Q: What does r2SCAN+rVV10 give for CF4 on clean Ta(110) (coverage 0.81 per nm², intact) (remark: the program warned about an electronic state)?
A: The shortest nonbonded distance from adsorbate F to surface Ta is 3.61 Å and the largest change in C-F bond length on adsorption is 0.002 Å.